DFT results

CaCuAl (P4/nmm) / DFT-r2SCAN / formation energy -0.3 eV per atom